an O vacancy with added S near the interface of amorphous HfO2 on amorphous In3GaZn2O8, 0.1 Å into the amorphous HfO2 from interface 1
functional: r2SCAN
remark: one site in one model; shallow levels aren't counted; the defect moves or rebonds away from this site; includes a wider rearrangement of the stack; a more oxidized form may be more stable; its depth differs with its charge
equilibrium trap charge state with E$_{F}$ at E$_{v}$ of a-In$_{3}$GaZn$_{2}$O$_{8}$: 6 e